Simulation summary

formula, case, functional, remark, result
RhCl(CO)* → RhCl* + CO* step on a mixed Al/Rh-terminated RhAl(110) slab carrying 4.0 co-adsorbed Cl per nm², lateral cell area: 1.01 nm², optB88-vdW//rev-vdW-DF2, "the same calculation in rev-vdW-DF2 missed its lab check on clean surfaces' barriers; the barrier may be too high, as the path starts above the reactants' lowest state", "reverse activation barrier from the separately adsorbed products 0.45 eV; energy of the transition state less that on the clean surface, both relative to the gas 0.34 eV"
the reaction Si2H6* → 2 SiH3* on Si-terminated Mo3Si(110) precovered with 5.9 I per nm², 1.35 nm² cell, RPBE//rev-vdW-DF2, "an adsorbed state may be short-lived; the layer rearranges into a higher form than its reference, and a lower one may exist", reverse activation barrier from the separately adsorbed products 1.14 eV
Si3H8* + I* → SiH3SiH2SiH2* + HI* on Si-terminated TaSi2(10-12) with an I precoverage of 6.5 per nm², lateral cell area: 1.53 nm², r2SCAN+rVV10//rev-vdW-DF2, "the same calculation in rev-vdW-DF2 missed its lab check on clean surfaces' barriers; the surface itself rearranges; an adsorbed state may be short-lived; the barrier may be too high, as the path starts above the reactants' lowest state; the layer rearranges into a higher form than its reference, and a lower one may exist; the search may have missed a lower arrangement of the layer; a lower path, on which other bonds change too, may exist", reverse activation barrier from the separately adsorbed products 1.45 eV
decomposition of SiHCl3* to SiHCl2* + Cl* on Ni/Si-terminated NiSi(111) preloaded with 1.9 (EtCp)/nm², lateral cell area: 1.54 nm², RPBE//rev-vdW-DF2, "the layer rearranges into a higher form than its reference, and a lower one may exist", reverse activation barrier from the separately adsorbed products 2.77 eV; energy of the transition state relative to the gas-phase reactant 1.70 eV
Si2H6* dissociation to 2 SiH3* on CoSi(100) (mixed Co/Si termination) with a CO coverage of 3.4 nm⁻², lateral cell area: 1.17 nm², optB88-vdW//rev-vdW-DF2, the same calculation in rev-vdW-DF2 missed its lab check on clean surfaces' barriers, reverse activation barrier from the separately adsorbed products 0.79 eV; energy of the transition state relative to the gas-phase reactant -1.63 eV
"SiH3Cl(ads) → SiH3(ads) + Cl(ads) on tetragonal WSi2(112) (Si termination, Si precoverage 14.5 nm⁻²)", lateral cell area: 1.24 nm², optB88-vdW//rev-vdW-DF2, the same calculation in rev-vdW-DF2 missed its lab check on clean surfaces' barriers; the surface itself rearranges; the search may have missed a lower arrangement of the layer, reverse activation barrier from the separately adsorbed products 2.28 eV
the reaction NiCl2* → NiCl* + Cl* on Ni-terminated δ-Ni2Si(100) (axes b < a < c) precovered with 3.8 N(CH3)2 per nm², 1.05 nm² cell, RPBE//rev-vdW-DF2, "the layer rearranges into a higher form than its reference, and a lower one may exist; the surface itself rearranges", reverse activation barrier from the separately adsorbed products 0.64 eV
decomposition of surface-bound CH3CH2OH to surface-bound CH3CHOH and H on Ru(0001) with 9.8 coadsorbed CO per nm², lateral cell area: 1.02 nm², optB88-vdW//rev-vdW-DF2, "the same calculation in rev-vdW-DF2 missed its lab check on clean surfaces' barriers; includes a transfer of charge that depends on the cell, and is probably overstated; the barrier may be too high, as the path starts above the reactants' lowest state", reverse activation barrier from the separately adsorbed products 1.18 eV
SiH4* → SiH3* + H* on Mo(110) precovered with 6.2 I/nm², lateral cell area: 1.12 nm², optB88-vdW//rev-vdW-DF2, the same calculation in rev-vdW-DF2 missed its lab check on clean surfaces' barriers; an adsorbed state may be short-lived; the saddle is mainly another motion than the bond's breaking, reverse activation barrier from the separately adsorbed products 1.12 eV
reaction SiH2I2* → SiHI2* + H* on Ru/Si-terminated CsCl-type RuSi(110) with 2.1 trimethylenemethane (tmm) per nm² preadsorbed, "0.97 nm² cell, tmm: trimethylenemethane", r2SCAN+rVV10//rev-vdW-DF2, "the same calculation in rev-vdW-DF2 missed its lab check on clean surfaces' barriers; the surface itself rearranges; the layer rearranges into a higher form than its reference, and a lower one may exist; the barrier may be too low, as DFT didn't follow the whole path", reverse activation barrier from the separately adsorbed products 1.22 eV; energy of the transition state relative to the gas-phase reactant -1.34 eV
"Ni(CO)4_ad → Ni(CO)3_ad + CO_ad on Ni-precovered NiSi2(111) (Si-term., 15.6 Ni_ad/nm²)", lateral cell area: 1.15 nm², rev-vdW-DF2, this method missed its lab check on clean surfaces' barriers; the saddle is mainly another motion than the bond's breaking, reverse activation barrier from the separately adsorbed products 2.86 eV; energy of the transition state relative to the gas-phase reactant -1.04 eV
H2O* → OH* + H* on Rh(211) with 1.7 hfac ligands per nm² preadsorbed, "1.78 nm² cell, hfac: hexafluoroacetylacetonate", r2SCAN+rVV10//rev-vdW-DF2, the same calculation in rev-vdW-DF2 missed its lab check on clean surfaces' barriers; the layer has a lower arrangement that the search missed; counts from the reactant's rearranged layer; the search may have missed a lower arrangement of the layer; the slab's lower magnetic state isn't used, reverse activation barrier from the separately adsorbed products 1.30 eV
NiCl2* → NiCl* + Cl* on Ni-precovered Al/Ni-terminated NiAl(110) (22.4 Ni/nm²), lateral cell area: 0.94 nm², r2SCAN+rVV10//rev-vdW-DF2, "the same calculation in rev-vdW-DF2 missed its lab check on clean surfaces' barriers; the surface itself rearranges; may include the slab's own magnetism; the layer rearranges into a higher form than its reference, and a lower one may exist; an adsorbed state may be short-lived; the layer rearranges into a lower form than its reference; the saddle has no imaginary mode on a rigid slab; the program warned about an electronic state; the saddle is mainly another motion than the bond's breaking", reverse activation barrier from the separately adsorbed products 0.11 eV
reaction SiH2Cl2* → SiHCl2* + H* on Si-terminated CoSi2(111) precovered with 2.7 Me-amd per nm², "1.49 nm² cell, Me-amd: N,N'-dimethylacetamidinate", rev-vdW-DF2, this method missed its lab check on clean surfaces' barriers; the layer rearranges into a lower form than its reference; the layer has a lower arrangement that the search missed, reverse activation barrier from the separately adsorbed products 0.80 eV